Calculated properties

Within r²SCAN, VCr3Al (space group Cm) is found to have an elastic shear modulus of 101 GPa, a modulus of elasticity in tension of 234 GPa, a Poisson's ratio σ of 0.16, a density of 5.78 g/cm^3, a bulk modulus of 114 GPa and a Ranganathan–Ostoja-Starzewski anisotropy index of 0.06.
Within r²SCAN, AgRhSc$_2$ (space group P4/mmm, no. 123) is found to have an elastic shear modulus of 27.2 GPa, a modulus of elasticity in tension of 75.4 GPa, a Poisson's ratio σ of 0.39, a density of 6.84 g/cm^3, a bulk modulus of 109 GPa and a Ranganathan–Ostoja-Starzewski anisotropy index of 1.7.
Within r²SCAN, Al$_2$PdLi (space group Fm$\bar{3}$m, no. 225) is found to have an elastic shear modulus of 62.0 GPa, a modulus of elasticity in tension of 158 GPa, a Poisson's ratio σ of 0.27, a density of 4.99 g/cm^3, a bulk modulus of 115 GPa and a Ranganathan–Ostoja-Starzewski anisotropy index of 2.5.
Gd2Pt3InGa4 (space group Cmc21) was studied in r²SCAN, where its elastic shear modulus equals 42.0 GPa, its modulus of elasticity in tension equals 113 GPa, its Poisson's ratio σ equals 0.34, its density equals 11.5 g/cm^3, its bulk modulus equals 117 GPa and its Ranganathan–Ostoja-Starzewski anisotropy index equals 0.11.